We ran r2SCAN+rVV10 on FIn4O6 [P-43m] and found that its formation energy per atom is -1.60 eV atom⁻¹.
When Ag3AuGa2In2Te8 [P2] is calculated with DFT-HSE06, the calculated bandgap is 0.86 eV.
When Cd2Ga3Ge18KSr3 [R3] is calculated with r2SCAN+rVV10, the formation energy per atom is -0.21 eV atom⁻¹.
When MgZn7Se8 [F-43m] is calculated with DFT-HSE06, the calculated band gap with SOC is 2.28 eV, the density is 4.91 g/cm^3 and the energy relative to competing phases is 8 meV atom⁻¹.
We ran DFT-r2SCAN on Ba2MoO6V [Fm-3m] and found that its density is 6.64 g/cm^3, its energy relative to competing phases is 33 meV atom⁻¹, its atomisation energy per atom is 5.98 eV atom⁻¹ and its electronic density of states at the Fermi level N(E_F) is 0.15 per eV per atom.
When Zn10Ni3O16 [C2/m] is calculated with DFT-r2SCAN, the calculated bandgap is 0.34 eV.
When BaZnPF [P4/nmm] is calculated with DFT-HSE06, the calculated bandgap is 1.24 eV.
We ran DFT-r2SCAN on Cd3P2S2Si [P-4m2] and found that its elastic shear modulus is 25 GPa and its modulus of elasticity is 67 GPa.